First-principles data

## Sn3Si2 in Imm2
TASK results
remark: doubtful: so small a gap may close between the k-points
theoretical E$_{gap}$: 0.06 eV

## LuNbSi in P4/nmm, no. 129
hybrid DFT (HSE06) results
theoretical E$_{gap}$: 0.00 eV

## MgCuNi2C in P4/mmm
DFT (PBEsol) results
theoretical E$_{gap}$: 0.00 eV

## HgCd$_4$STe$_4$ in R3m, no. 160
hybrid DFT (HSE06) results
theoretical E$_{gap}$: 0.72 eV